Calculated properties

[r2SCAN meta-GGA] hexagonal sodium technetium hydride Na2TcH9 [#189]: calculated least direct gap = 4.90 eV
[r2SCAN+U] SrGaMoO5 [C2/c]: density = 5.13 g/cm³
[r2SCAN meta-GGA] HfPdSb [Pnma]: plasma frequency = 2.55 eV, rms Fermi velocity = 3.97 ×10⁵ m/s, resistivity times mean free path = 31.9 ×10⁻¹⁶ Ω m², lowest plasma frequency = 1.95 eV, highest plasma frequency = 3.03 eV, resistivity times mean free path along best axis = 23.0 ×10⁻¹⁶ Ω m²
[HSE06 hybrid DFT] tetragonal cerium protactinium oxide Ce4PaO10 [#139]: calculated band gap = 0.0 eV
[r2SCAN+rVV10] 4Ha-NbSe2: shear modulus = 26.5 GPa, Young's modulus = 66.5 GPa, Poisson ratio = 0.25, density = 6.20 g/cm³, hydrostatic bulk modulus = 35.0 GPa, universal anisotropy index = 3.7 [expt.: density 6.28 g/cm³ (layered hexagonal); NbSe2 (P63/mmc): bulk modulus 41 GPa]
[r2SCAN meta-GGA] Pd7CuSb2 [I4/mmm]: resistivity times mean free path along worst axis = 16.2 ×10⁻¹⁶ Ω m²
[r2SCAN+rVV10] rhombohedral radium uranium arsenide RaUAs2 [#166]: nearest neighbours (U–As) = 2.94 Å, nearest neighbours (Ra–As) = 3.42 Å
[r2SCAN shifted to the HSE06 gap] monoclinic KN3O4 [#14]: onset of direct absorption at 1 per μm = 4.53 eV, calculated onset above band gap = 0.02 eV, onset of direct absorption at 10 per μm = 4.53 eV, direct absorption at 589 nm = 0.00 per μm, efficiency of an ideal solar cell 0.5 μm thick by direct absorption = 0.0 %